Crystal & Space group & System & Functional & Remark & Result \\
\hline
nickel monoaluminide & Pm3̄m, No. 221 & freestanding (110) thin film (t = 1.42 nm), [001] transport, 7 ML slab, 300 K & PBEsol on rescaled r2SCAN geometries & not checked against measurements & ballistic conductance divided by width (G_b/W) 18.0 G₀/nm; ballistic electrical conductance divided by cross-section area 0.985 ×10¹⁵ S/m²; ballistic conductance per area normalized to the bulk value 0.990; σ/σ_bulk in the constant relaxation time approximation with τ = τ_bulk 0.798 \\
platinum & Fm3̄m, No. 225 & freestanding (111) thin film (t = 0.68 nm), [101̄] transport, 3 ML slab, 300 K & GGA-PBEsol & not checked against measurements & ballistic conductance divided by width (G_b/W) 16.9 G₀/nm; ballistic electrical conductance divided by cross-section area 1.93 ×10¹⁵ S/m²; ballistic conductance per area normalized to the bulk value 0.901; σ/σ_bulk in the constant relaxation time approximation with τ = τ_bulk 0.725 \\
molybdenum disilicide & I4/mmm, No. 139 & freestanding (101) thin film (t = 0.59 nm), 6 atomic layers thick, terminated on each side by Si 0.99 Å above the next Mo plane before relaxation, ordered top-side O adsorption at 7.4×10¹⁴ atoms/cm², [11̄1̄] transport at 300 K & RPBE on rescaled r2SCAN geometries & not checked against measurements & ballistic conductance per unit width at E − E_F = -0.2 eV 3.58 G₀/nm; ballistic conductance per unit width at E − E_F = -0.1 eV 4.52 G₀/nm; ballistic conductance per unit width at E − E_F = +0.1 eV 2.81 G₀/nm; ballistic conductance per unit width at E − E_F = +0.2 eV 2.87 G₀/nm \\
CoSi2 & Fm-3m & free-standing 0.71 nm thick (100) film, 5 atomic layers, both faces Si-terminated, with 7.1 Cl atoms/nm² adsorbed in an ordered layer on the top face, 300 K, current along [001] & r²SCAN & not checked against measurements & ballistic conductance divided by width (G_b/W) 6.80 G₀/nm; ballistic electrical conductance divided by cross-section area 0.744 ×10¹⁵ S/m²; ballistic conductance per area normalized to the bulk value 0.939; σ/σ_bulk in the constant relaxation time approximation with τ = τ_bulk 0.673; ballistic conductance ratio G/G_clean (same crystallographic direction) 0.846 \\
Al3Ti & I4/mmm & free-standing 0.46 nm thick (112) film, D022 structure, 2 atomic layers, 300 K, current along [1-10] & RPBE on rescaled r2SCAN geometries & not checked against measurements; functionals differ widely on its moments & ballistic conductance divided by width (G_b/W) 2.25 G₀/nm; ballistic electrical conductance divided by cross-section area 0.377 ×10¹⁵ S/m²; ballistic conductance per area normalized to the bulk value 0.787; σ/σ_bulk in the constant relaxation time approximation with τ = τ_bulk 0.569 \\
iridium & Fm3̄m, No. 225 & freestanding (110) thin film (t = 0.68 nm), 5 atomic layers thick, top surface covered by an ordered chlorine overlayer at 9.5 atoms nm⁻², T = 300 K, current ∥ [11̄0] & r²SCAN & not checked against measurements; magnetic here, unlike the bulk, perhaps spuriously; functionals differ widely on its moments; the adsorbed atoms are so close that they probably repel and overlap & ballistic conductance divided by width (G_b/W) 12.2 G₀/nm; ballistic electrical conductance divided by cross-section area 1.39 ×10¹⁵ S/m²; ballistic conductance per area normalized to the bulk value 0.693; σ/σ_bulk in the constant relaxation time approximation with τ = τ_bulk 0.497; G↑/(G↑ + G↓) in the ballistic limit (↑ = majority spin) 54 %; ballistic conductance ratio G/G_clean (same crystallographic direction) 0.948 \\
niobium phosphide & I4₁md, No. 109 & freestanding (112) thin film (t = 1.09 nm), 10-atomic-layer slab, asymmetrically terminated, topmost layer Nb, 300 K, J ∥ [11̄0] & PBEsol + non-self-consistent spin-orbit coupling on rescaled r2SCAN geometries & not checked against measurements; functionals differ widely on its moments & ballistic conductance divided by width (G_b/W) 3.68 G₀/nm; ballistic electrical conductance divided by cross-section area 0.263 ×10¹⁵ S/m²; ballistic conductance per area normalized to the bulk value 4.08; σ/σ_bulk in the constant relaxation time approximation with τ = τ_bulk 2.07 \\
gold & Fm3̄m, No. 225 & freestanding (111) thin film (t = 0.95 nm), [12̄1] transport, 4 ML slab, 300 K & r²SCAN & not checked against measurements & ballistic conductance per unit width at E − E_F = -0.2 eV 10.4 G₀/nm; ballistic conductance per unit width at E − E_F = -0.1 eV 10.5 G₀/nm; ballistic conductance per unit width at E − E_F = +0.1 eV 10.9 G₀/nm; ballistic conductance per unit width at E − E_F = +0.2 eV 11.0 G₀/nm \\